r2SCAN run on Zr₂Ni₂Au (space group No. 127) finished: C11 = 256 GPa, C12 = 111 GPa, C13 = 123 GPa, C33 = 228 GPa, C44 = 64.0 GPa, C66 = 80.2 GPa
r2SCAN+rVV10 run on Zr₄PTe₄ (space group No. 12) finished: C11 = 109 GPa, C12 = 45.6 GPa, C13 = 28.3 GPa, C22 = 129 GPa, C23 = 17.5 GPa, C33 = 132 GPa
r2SCAN run on Y₁₂Pd₆Al (space group No. 204) finished: C11 = 103 GPa, C12 = 42.9 GPa, C44 = 21.4 GPa
r2SCAN run on Zr3Ti3NiAs2 (space group P-62m) finished: C11 = 234 GPa, C12 = 101 GPa, C13 = 99.3 GPa, C33 = 199 GPa, C44 = 103 GPa